At the r2SCAN level, H_i at the CoSi2(111)/Ti(0001) CSL interface (Si-terminated CoSi2) (one impurity atom per 0.86 nm², near-coincidence match of 7:12 surface cells, in-plane rotation 10.9°, misfit accommodated by straining the titanium -2.2% and -2.2%) (remark: not checked against measurements; an idealized interface, with no sites tried inside the Ti; the partner has distorted; the fracture surfaces are metastable; the host has moments that may be an artifact; the interface was relaxed in a higher electronic state; the conductor would break within itself first) shows a ΔEFS of an interstitial solute, bulk CoSi2 site to CoSi2 fracture surface (negative if bound) of -1.44 eV.

According to r2SCAN+rVV10//rev-vdW-DF2, the reaction HBr* → Br* + H* on Si-terminated TiSi(210) (axes b < c < a) (remark: the same calculation in rev-vdW-DF2 missed its lab check; the saddle is mainly another motion than the bond's breaking) has a transition-state energy relative to the adsorbed reactant of 0.04 eV and an ETS relative to the gas-phase reactant of -0.51 eV.